First-principles data

When Pt₃MgCa₂Ge₄ [P4̄m2, #115] is calculated with r²SCAN, the Pt–Ge nearest-neighbor distance is 2.46 Å, the Mg–Ge nearest-neighbor distance is 2.63 Å and the Ca–Ge nearest-neighbor distance is 3.22 Å.